Formula, Symmetry, System, Theory, Remark, Result
ZnBaOSe, Pm, (001)-plane biaxial strain: +3%, PET-MAD-S 1.6 (machine-learned potential), -, atomic volume 22.9 Å^3/atom
2H-plumbous iodide, P-3m1, (0001)-plane biaxial strain: -3.6%, SevenNet-l3i5+D3(BJ) (machine-learned potential), -, strain-induced change in total energy 8.853 meV/atom; mean in-plane stress (negative in compression) -0.991 GPa
CuLiO, I4/mmm, -, GGA-PBEsol, -, calculated energy band gap 1.28 eV
FeCaH3, Pm-3m, -, r²SCAN, -, maximum local spin moment 1.111 μ_B
Zr4CN3, Cmmm, -1% uniaxial strain along [001], GGA-PBEsol, -, calculated energy band gap 0.00 eV
HfSi3C2Ge2, P3m1, -, PET-OMAD-S (machine-learned potential), -, atomic volume 14.6 Å^3/atom
SrCaS2, P4/mmm, -, GGA-PBEsol, doubtful, effective mass of electrons 0.40 m_0
H4PF, P63mc, -, GGA-PBE, -, effective mass of electrons 0.54 m_0
InTlClBr, P4mm, under uniaxial strain of -1% in the [001] direction, PET-OMat-S (machine-learned potential), -, "strain-induced change in total energy 0.176 meV/atom; σ (uniaxial, tension positive) -0.173 GPa"
CoRu, R-3m, [11-20]–[0001] shear strain: +1.12%, GGA-PBEsol, not the ground state; doubtful, total magnetic moment per atom 0.44 μB per atom
ordered Hg0.5Zn0.5Te, R3m, -, GGA-PBE, -, lowest Γ-point phonon frequency excluding acoustic modes (imaginary reported as negative) 40.93 cm⁻¹
ordered InAs0.5Sb0.5, P3m1, -, GGA-PBEsol, -, lowest Γ-point phonon frequency excluding acoustic modes (imaginary reported as negative) 33.27 cm⁻¹